Simulation summary

According to the study of a defect (r²SCAN, against HSE06's band edges), Si substituting for P in Cu2P7 (space group C2/m, No. 12) has a formation energy of the defect with the Fermi level at mid-gap, under growth conditions that favour it of 0.86 eV.
At the r²SCAN+rVV10 level, NiAs-type RhTe shows an enthalpy of formation of -0.35 eV atom⁻¹.
At the r2SCAN level, Pr3TlN (space group Pm-3m) shows an enthalpy of formation of -0.94 eV atom⁻¹.
According to r2SCAN, Hf6Zr30C36O (space group Pm, No. 6) (spin polarisation off) has a D_calc of 7.50 g/cm³, an E_coh per atom of 7.67 eV atom⁻¹ and a DOS at the Fermi level of 0.161 per eV per atom.